HSE06 predicts that H at an interstitial site in low-density amorphous InGaZnO4, ρ = 4.75 g cm⁻³ (N = 168 atoms, sample 7) (remark: a learned potential made the glass; the activation energy is too high, to judge by measurements) has a long-range migration barrier from the deepest site (charge +1) of 1.69 eV.